| Crystal | Symmetry | Case | Theory | Result |
|---|---|---|---|---|
| Ge6 Pb1 Si5 | P3m1, no. 156 | $\mathrm{Pb_{Si}}^{0}$ (site 4 of 5), periodic cell with 36 atoms | HSE06 | electronic DOS in a window of about ±0.4 eV centered on the Fermi energy 0.121 states/eV per atom |
| ordered PbS$_{0.2}$Te$_{0.6}$Se$_{0.2}$ | Imm2, no. 44 | - | HSE12 | calculated electronic band gap 0.94 eV |